Q: What does r2SCAN give for diniobium pentoxide (Nb2O5) (space group No. 51) (-1% equibiaxial strain in (001))?
A: The longest O bond length in the first coordination shell is 2.152 angstrom and the ε_⊥ (normal to the (001) plane) is 0.625 %.

Task: estimate the r2SCAN result for y-YPS (-2% equibiaxial strain in (001)).
Answer: longest O bond length in the first coordination shell 1.682 angstrom and ε_⊥ (normal to the (001) plane) 1.452 %

Q: What does HSE06+D3 give for C4H4O2 (space group No. 2) (under 1 GPa)?
A: The longest O bond length in the first coordination shell is 1.236 angstrom and the relative change in volume ΔV/V_0 is -7.313 %.

Q: What does HSE06+D3 give for C6H4N2O (space group No. 14) (under 0.5 GPa)?
A: The longest O bond length in the first coordination shell is 1.284 angstrom and the relative change in volume ΔV/V_0 is -3.404 %.

Task: estimate the r2SCAN result for I4InO12Rb (space group No. 5) (+0.5% equibiaxial strain in (001)).
Answer: longest O bond length in the first coordination shell 2.135 angstrom and ε_⊥ (normal to the (001) plane) -0.312 %

Q: What does HSE06 give for O3ScV (space group No. 62) (under uniaxial strain of +1% in the [010] direction)?
A: The longest O bond length in the first coordination shell is 2.388 angstrom.

Q: What does r2SCAN give for Na8Mo2N4SO3 (space group P1) (at 5 GPa)?
A: The longest O bond length in the first coordination shell is 1.886 angstrom and the relative change in volume ΔV/V_0 is -8.900 %.

Task: estimate the HSE06 result for Nb2MoO8 (space group Cmm2) (+3% biaxial strain in the (001) plane).
Answer: longest O bond length in the first coordination shell 2.283 angstrom and ε_⊥ (normal to the (001) plane) -1.163 %

Task: estimate the r²SCAN+D3(BJ) result for CH3F2NOS (space group No. 2) (under 0.5 GPa).
Answer: longest O bond length in the first coordination shell 1.415 angstrom and relative change in volume ΔV/V_0 -4.343 %

Task: estimate the HSE06+D3 result for C6H4F8N2O6 (space group No. 2) (under uniaxial strain of -0.5% in the [100] direction).
Answer: longest O bond length in the first coordination shell 1.424 angstrom

Task: estimate the r2SCAN result for orthorhombic CuO2Sr.
Answer: longest O bond length in the first coordination shell 1.958 angstrom

Task: estimate the r2SCAN result for MgO8Zn7 (space group No. 8) (-1.6% equibiaxial strain in (100)).
Answer: longest O bond length in the first coordination shell 1.979 angstrom and ε_⊥ (normal to the (100) plane) 1.903 %

Task: estimate the r2SCAN result for red copper oxide (Cu2O) (space group No. 74) (-0.5% equibiaxial strain in (010)).
Answer: longest O bond length in the first coordination shell 1.873 angstrom and ε_⊥ (normal to the (010) plane) 0.138 %

Task: estimate the PBEsol result for KNaO6Ta2 (space group No. 38) (under 2.5 GPa).
Answer: longest O bond length in the first coordination shell 1.993 angstrom and relative change in volume ΔV/V_0 -1.178 %

Task: estimate the r2SCAN result for Bi2GeO5 (space group No. 36) (under uniaxial strain of -1.2% in the [010] direction).
Answer: longest O bond length in the first coordination shell 2.779 angstrom and mean strain normal to the load axis 0.310 %

Q: What does r2SCAN give for Li2Na2O2S2Ti (space group No. 12) (under 4 GPa)?
A: The longest O bond length in the first coordination shell is 2.072 angstrom and the relative change in volume ΔV/V_0 is -5.951 %.

Q: What does HSE06+D3 give for C2N4O4S3 (space group No. 15) (under 4.5 GPa)?
A: The longest O bond length in the first coordination shell is 1.228 angstrom and the relative change in volume ΔV/V_0 is -19.32 %.

Q: What does r2SCAN give for Ta2MoO8 (space group Cmm2) (+1.6% biaxial strain in the (100) plane)?
A: The longest O bond length in the first coordination shell is 2.261 angstrom and the ε_⊥ (normal to the (100) plane) is -0.921 %.

Q: What does HSE06+D3 give for C6H7N3OS (space group No. 14) (under 3 GPa)?
A: The longest O bond length in the first coordination shell is 1.252 angstrom and the relative change in volume ΔV/V_0 is -14.84 %.

Q: What does PBEsol give for O15SrV10 (space group No. 64)?
A: The longest O bond length in the first coordination shell is 2.166 angstrom.

Q: What does r2SCAN give for CuMo2O8Zn (space group No. 2) (under 4 GPa)?
A: The longest O bond length in the first coordination shell is 2.192 angstrom and the relative change in volume ΔV/V_0 is -5.348 %.

Q: What does r2SCAN give for CuLa4O7 (space group No. 12) (under uniaxial strain of +0.8% in the [100] direction)?
A: The longest O bond length in the first coordination shell is 2.538 angstrom and the mean strain normal to the load axis is -0.313 %.

Q: What does HSE06+D3 give for C6F8O4 (space group P-1)?
A: The longest O bond length in the first coordination shell is 1.382 angstrom.

Task: estimate the r2SCAN result for FeLiMgO3 (space group No. 44) (under uniaxial strain of +1.5% in the [001] direction).
Answer: longest O bond length in the first coordination shell 2.273 angstrom and mean strain normal to the load axis -0.239 %